Crystal  Space group  observed  Functional  Remark  Theoretical energy gap [eV]
rhombohedral CaO₆Pb₂W  R3, no. 146  -  HSE06  -  3.53
cubic OsSbTa  F4̄3m, no. 216  -  HSE06  -  1.23
cubic AlSb (aluminum antimonide)  F4̄3m, no. 216  band gap 1.6 eV (zincblende, 0 K)  HSE06  -  1.78
Sr9Dy4Ga2O18  P-3c1  -  HSE06  4f levels left out  4.96
α-magnesium sulfate  -  -  DD-r2SCANH  -  10.48
tetragonal AlK₂LiP₂  P4̄m2, no. 115  -  r2SCANh  -  1.89
CuPdF6  C2  -  HSE06  -  2.53
monoclinic AsKMn₃Te₂  C2/m, no. 12  -  r2SCAN  -  1.04
cotunnite-type zirconia  Pnma, no. 62  ZrO2 (phase not stated): band gap 5.8 eV  PBE  -  2.97
InGaTe2  P-3m1  -  DD-r2SCANH with spin-orbit coupling  -  1.19
Li2LuYF8  I-4  -  HSE06  -  10.13
calcite-type AlBO3  R-3c  -  r2SCAN  -  6.85
monoclinic InSe (indium monoselenide)  P2₁/c, no. 14  InSe (γ, R3m): band gap 1.26 eV (single crystal, 300 K, direct)  vdW-DF3-opt2  -  0.20
K2SbAs3Te2  P1  -  HSE06  -  1.45
tetragonal Be₄GaNTe₄  I4̄, no. 82  -  HSE06  -  2.37
trigonal BBaO₃Tl  P3̄m1, no. 164  -  HSE06  -  3.08